Calculated properties

Pt3MgO6 (#65)
functional: r2SCAN
highest infrared-active longitudinal optical mode frequency: 737 1/cm

CaSrGe2N4 (#82)
functional: r2SCAN
highest infrared-active longitudinal optical mode frequency: 809 1/cm

Al3Ca3SbSi2O14 (#150)
functional: r2SCAN
highest infrared-active longitudinal optical mode frequency: 1053 1/cm

C4H3Cl4O4Rb (#2)
functional: r2SCAN and r2SCAN+rVV10
highest infrared-active longitudinal optical mode frequency: 3134 1/cm

BiLaO3 (#161)
functional: r2SCAN
highest infrared-active longitudinal optical mode frequency: 548 1/cm

Zr(SeO3)2 (P21/c)
functional: r2SCAN
highest infrared-active longitudinal optical mode frequency: 914 1/cm

ordered Mg0.5Zn0.5Te (#122)
functional: r2SCAN and r2SCAN+rVV10
highest infrared-active longitudinal optical mode frequency: 282 1/cm

Ag2ZnSnS4 (I-4)
functional: r2SCAN
highest infrared-active longitudinal optical mode frequency: 362 1/cm

Tl2SiF6 (thallium fluorosilicate) (#225)
functional: r2SCAN
highest infrared-active longitudinal optical mode frequency: 764 1/cm

MgCa3Te4 (#65)
functional: r2SCAN and r2SCAN+rVV10
highest infrared-active longitudinal optical mode frequency: 241 1/cm

SnCrSr2O6 (#12)
functional: r2SCAN+U and HSE06
highest infrared-active longitudinal optical mode frequency: 784 1/cm

AlLiAs2O7 (#5)
functional: r2SCAN
highest infrared-active longitudinal optical mode frequency: 1042 1/cm

Cu2BiLaO2Se2 (#99)
functional: r2SCAN
highest infrared-active longitudinal optical mode frequency: 510 1/cm

CuMg14AlO16 (Pmmm)
functional: r2SCAN
highest infrared-active longitudinal optical mode frequency: 775 1/cm

Sr6CdHfB6O18 (#148)
functional: r2SCAN
highest infrared-active longitudinal optical mode frequency: 1372 1/cm

CdPb2O2Cl2 (#12)
functional: r2SCAN and r2SCAN+rVV10
highest infrared-active longitudinal optical mode frequency: 522 1/cm

CsCl-type magnesium monoxide
functional: r2SCAN
highest infrared-active longitudinal optical mode frequency: 628 1/cm
lab value: MgO (NaCl type, Fm-3m): zone-centre LO phonon 717 cm⁻¹ (infrared reflection analysis)

Ga5P3Te2S (#25)
functional: r2SCAN
highest infrared-active longitudinal optical mode frequency: 392 1/cm

AlInP2S8 (#16)
functional: r2SCAN and r2SCAN+rVV10
highest infrared-active longitudinal optical mode frequency: 599 1/cm

Ga4SnSb2Te (I-42m)
functional: r2SCAN and r2SCAN+rVV10
highest infrared-active longitudinal optical mode frequency: 244 1/cm

Ba4In2Te2S5 (P4/mbm)
functional: r2SCAN and r2SCAN+rVV10
highest infrared-active longitudinal optical mode frequency: 359 1/cm

Cu3Er2TlS5 (#63)
functional: r2SCAN
highest infrared-active longitudinal optical mode frequency: 351 1/cm

In2Se2S (C2/m)
functional: r2SCAN and r2SCAN+rVV10
highest infrared-active longitudinal optical mode frequency: 331 1/cm

In4Se3 (tetraindium triselenide) (#58)
functional: r2SCAN and r2SCAN+rVV10
highest infrared-active longitudinal optical mode frequency: 223 1/cm